Within HISS, a near-interface O vacancy with 2 N substituted for 2 O beside it, for amorphous HfO$_{2}$ on amorphous In$_{2}$O$_{3}$ (distance from interface 1 into the amorphous HfO$_{2}$: 5.4 Å) (remark: one site in one model; a metastable level in HSE06; a nearby site is lower; a lower state of another sort isn't counted; the same calculation in HSE06 missed its lab check) is found to have a thermodynamic charge-state transition energy (+1/0) measured from the valence band top of amorphous In$_{2}$O$_{3}$ of 1.86 eV.